First-principles data

tetragonal AlSiTa4 in No. 97 by DFT-LDA -> density of states within about 0.2 eV of the Fermi energy 0.626 states/eV per atom
Ti3Mo5 in C2/m, (010) surface, 6.7 Å film by DFT (PBEsol) -> density of states within about 0.2 eV of the Fermi energy 1.226 states/eV per atom
orthorhombic Ni5Si2 in No. 66, (010) slab, 11.0-Å-thick slab by HSE03 -> density of states within about 0.2 eV of the Fermi energy 0.418 states/eV per atom
BaSn3 in P63/mmc by r2SCAN meta-GGA (remark: doubtful) -> density of states within about 0.2 eV of the Fermi energy 0.388 states/eV per atom
tetragonal CoSnTi4 in No. 124, (101) slab, 6.0-Å-thick slab by r2SCAN+rVV10 -> density of states within about 0.2 eV of the Fermi energy 1.469 states/eV per atom
tetragonal Al2CaGa2 in No. 129, (100) slab, 8.6-Å-thick slab by DFT (PBEsol) -> density of states within about 0.2 eV of the Fermi energy 0.397 states/eV per atom
SrCuGa2Al in I-4m2, (100) surface, 10.5 Å film by HSE06 hybrid DFT -> density of states within about 0.2 eV of the Fermi energy 0.396 states/eV per atom
MgCo2B2 in I4/mmm, (100) surface, 5.1 Å film by SCAN+rVV10 -> density of states within about 0.2 eV of the Fermi energy 0.416 states/eV per atom